Simulation summary

| formula | system | functional | remark | molecular ΔE_ads (negative for binding) [eV] |
|---|---|---|---|---|
| amorphous HfO2 surface with an OH density of 6.7 nm⁻² | tetraisopropoxohafnium adsorbed on a full inhibitor layer of aniline (bound by aniline + OH* → C6H6N* + H2O; 4.2 per nm²), in-plane cell area 1.19 nm² | r2SCAN+rVV10 | not checked against measurements; crowded by its periodic images; one patch of a glass that a learned potential made | -1.05 |